Calculated properties

- tetragonal PbTiO3(001) thin film (space group P4mm) with vanadium (001) top and bottom electrodes shorted together, 16 cation planes thick, ending in TiO2 below and PbO above, bcc V strained to fit the film, abrupt single-domain model, polarized away from the top interface: LDA on r²SCAN+rVV10 geometries (remark: the same calculation in HSE06 missed its lab check; the electrode is strained by up to 7.9%; sensitive to the k-mesh; carriers spilled into the film in r2SCAN+rVV10, so barriers and fields reflect a pinned band edge, not the interface) E_C − E_F at the interface that the polarisation points away from -0.01 eV, Schottky barrier for electrons Φ_Bn (P toward the contact) -0.33 eV, E_F − E_V at the interface that the polarisation points away from 1.61 eV, depth of the valence-band maximum below the electrode Fermi level (P toward the interface) 1.93 eV
- β-Si3N4(0001) with 6.0 NH2 and 6.0 NH per nm², reaction Ru(chd)(CO)3 → Ru(chd)(CO)2* + CO (neutral ligand's displacement; chd = 1,3-cyclohexadiene), 1.50 nm² cell: r²SCAN+rVV10 (remark: not checked against measurements; a lower path may exist) E_a from the adsorbed state 1.54 eV, ΔE_TS with reactants at infinite separation as reference 0.95 eV, E_b,rev referenced to the adsorbed products 0.59 eV, overall energy barrier including desorption (largest rise from any state to a later one) 1.54 eV
- H_i in a-In-Ga-Zn-O (In:Ga:Zn = 1:1:2), sample-averaged: HSE06 (remark: a learned potential made the glass; not checked against measurements; the RPA puts such levels lower in energy; some of its traps are shallow in r2SCAN, and may ionise in a larger cell) defect level +1/-1 below E_C (positive = below the CBM), with each charge state at its minimum-energy site -0.49 eV
- reaction HI* → H* + I* on Al-terminated θ-CuAl2(001) precovered with 13.7 O per nm², slab area 1.46 × 10⁻¹⁴ cm² per cell: r²SCAN+rVV10//rev-vdW-DF2 (remark: not checked against measurements; the surface itself rearranges; the layer rearranges into a lower form than its reference; an adsorbed state may be short-lived; the layer has a lower arrangement that the search missed; may include a further rebuilding of the surface) reaction energy E_rxn, non-interacting separate adsorbates -2.58 eV
- gaseous SiCl2(OH)2, name: dichlorodihydroxysilane: ωB97X-D3(BJ) ZPE correction 0.882 eV, lowest vibrational frequency in the harmonic approximation 105 cm⁻¹, highest harmonic frequency ω_max 3937 cm⁻¹
- gaseous [ZnHI]2: PBE0-D3(BJ) d_Zn-H (central atom-ligand bond) 1.530 angstrom, d_Zn-I (central atom-ligand bond) 2.633 angstrom, IAO atomic charge at the Zn center 1.12 e, net atomic charge of the central zinc atom by Bader partitioning 0.78 e, interatomic distance between the two central atoms 3.476 angstrom
- the asymmetric 48.2° grain boundary (5 -7 1)/(-1 -1 1) (Σ15) in CsCl-type RuAl: PBEsol (remark: not checked against measurements) grain boundary formation energy 1.73 J m⁻²
- As2Se3 [C2/m], interstitial Cl: HSE06 (remark: a lower state may be missing; this method missed its lab check) highest stable charge q 1 e, lower end of the stable charge-state range -1 e
- bare amorphous HfO2, reaction Hf(HCOO)3* + HCOOH(g) → Hf(HCOO)4* + H* (on O) at a top Hf atom (originally bonded to 5 O), 1.19 nm² cell: ωB97M-V//r²SCAN+rVV10 (remark: not checked against measurements; a state may be metastable; one patch of a glass that a learned potential made) reaction energy of the ligand uptake step -1.13 eV
- a-InGaZnO (In:Ga:Zn = 2:3:1), Zn atom (bonded to 4 O at 1.91 to 2.07 Å), defect-free, melt-quenched sample 1: LAK on r²SCAN geometries (remark: such values missed their lab check; a learned potential made the glass) ⁶⁷Zn quadrupole coupling constant (C_Q) -26.5 MHz
- clean W(110), reaction HfCp(OMe)3 → C8H13HfO3* + H* (by C-H scission; HfCp(OMe)3 = (cyclopentadienyl)trimethoxohafnium) at a full inhibitor layer of acetic acid (bound by AcOH → C2H3O2* + ½ H2; 7.4 per nm²), less one molecule per cell,, surface cell area 1.48 nm², p = 10 Pa: transition-state theory on optB88-vdW//r²SCAN+rVV10 (remark: not checked against measurements; other bonds change too; with estimated vibrations) log10 of the reverse rate constant in s⁻¹ at 250 °C -3.7
- a 2-atom Ir cluster on 4H-SiC(0001), with one H on each top Si atom, lowest form found, including any reaction with the surface: r²SCAN+rVV10 (remark: it reacts with the surface, and a lower structure may well be missing) min. d(Ir–Ir), intracluster 2.76 angstrom, shortest distance to a surface H atom 1.59 angstrom, net Bader charge of the cluster -1.04 e, Σm_Hirshfeld over the cluster atoms (spin only) 0.0 μB, cluster adhesion energy referenced to the unrelaxed gas-phase cluster in its supported shape (positive means bound) 7.97 eV
- Li-Ir-In compound LiIrIn2 [#225], DFT-r2SCAN optimised crystal structure: HSE06 ρ₀λ product (constant mean free path approximation) 9.72 ×10⁻¹⁶ Ω m²
- a-InGaZnO (In:Ga:Zn = 1:3:6), Zn atom (neighbours O at 1.93, 1.98, 2.01 and 2.33 Å; nearest metal Zn at 2.73 Å; 3.74 Å from the defect) at an O vacancy (charge +1; the missing O was bonded to 2 Ga and 1 Zn; nearest metals Ga at 1.7 Å, Zn at 2.6 Å, Zn at 3.1 Å, Ga at 3.2 Å and Zn at 3.5 Å): HSE06 on r²SCAN geometries (remark: a learned potential made the glass; this form is never the stable one in HSE06) N_s↑ − N_s↓ in the atom's PAW sphere 0.003 electrons, spin-up minus spin-down p occupancy of the atom's PAW sphere 0.000 electrons, d component of the site-projected spin magnetisation (PAW sphere) 0.000 electrons
- halite-type GaN with yttrium replacing 16.7% of the host cations, 0 GPa, Ga40Y8N48 quasirandom supercell, single configuration: LDA (remark: not checked against measurements) a-axis lattice constant 4.382 angstrom
- the reaction CH3OH* + Br* → CH3O* + HBr* on Mo(110): rev-vdW-DF2 TS O···H distance (bond cleavage) 2.17 angstrom, transition-state H–Br distance for the bond being formed 1.50 angstrom, abs(ν_imag) at the TS, rigid slab 205 cm⁻¹, net charge on the adsorbate at the saddle point (Bader partitioning) -0.70 e, E_ZPE(TS) − E_ZPE(IS) -0.17 eV
- normal Si-O bond near the amorphous SiO2/amorphous InGaZnO4 interface (model 2), 0.8 Å into the amorphous SiO2 from interface 2, total charge 0, reaction: Si-O + H2O → Si-OH + H-O: RPBE (remark: one path at one site in one model; an end point may not be fully relaxed; more than one step, with one saddle converged; no saddle lies above both ends; not checked against measurements) E_TS − E(site⁰) − E(H2O, gas) 1.45 eV
- m-phase ZrO2 (P21/c) containing aluminum at 6.25% and tantalum at 6.25% of all cations, 0 GPa, Zr28Al2Ta2O64 quasirandom supercell, single configuration: LDA (remark: not checked against measurements) average high-frequency dielectric constant ε_∞ 5.26
- gas-phase reaction TiCl3Br → TiCl3 + Br: PBE0-D3(BJ) Ti-Br internuclear distance to the outgoing ligand in the undissociated reactant 2.311 angstrom, overall Wiberg-Mayer bond order between the leaving ligand and the rest of the complex 1.12, inverse compliance constant of the breaking bond 226 N/m, net Bader charge on the leaving group in the reactant -0.47 e, D_e to unrelaxed fragments 350 kJ/mol
- amorphous InGaZnO4 (cooled at 270 K/ps), O atom (bonded to 1 In, 1 Ga and 1 Zn; 3.74 Å from the defect) at interstitial H (charge -1; as a hydroxyl; nearest metals Zn at 2.3 Å, In at 2.5 Å, In at 2.6 Å, In at 2.7 Å and In at 2.9 Å): LAK on r²SCAN geometries (remark: such values missed their lab check; a learned potential made the glass; metals trap two of the electrons, and in HSE06 such forms are almost never as stable as charge +1) ¹⁷O quadrupole coupling constant (C_Q) 4.67 MHz
- reaction RhCp(CO)2* → Rh(CO)2* + (Cp)* on Rh(111) precovered with 1.3 (Cp) per nm², slab area 1.57 × 10⁻¹⁴ cm² per cell: harmonic transition-state theory on RPBE//rev-vdW-DF2 (remark: DFT didn't follow the whole path; may be too fast, as any rise to the separated fragments isn't counted) log10 of the reactive sticking coefficient at 300 °C, neglecting site blocking by the layer -1.5
- Br atom elimination from AlBr3 upon gas-phase electron capture to leave the AlBr2⁻ anion: B2GP-PLYP-D3(BJ)//ωB97X-D3(BJ) (remark: not checked against measurements) thermochemical reaction threshold ΔE(0 K) 1.74 eV
- third TS of the aqueous Ge(OH)2F-OGe(OH)3 + H3PO4 reaction (Ge-O bond-breaking pathway, cluster model of GeO2), 3 further explicit waters, etchant at 1 mol/L, associative path; at this point: Ge-O breaks: B3LYP-D4/C-PCM Ge-O bond distance (bond to the leaving group) 2.774 angstrom, magnitude of the imaginary wavenumber 34 cm⁻¹
- Si(110):H, reaction SiH3(g) + H* → SiH4(g) (abstraction by a radical) at a surface Si atom, slab model with a 1.25 nm² lateral cell: RPBE//r²SCAN+rVV10 (remark: r2SCAN+rVV10 missed its lab check on barriers; no saddle was found; the barrier from the intact adsorbed state is unknown) overall energy barrier including desorption (largest rise from any state to a later one) 0.00 eV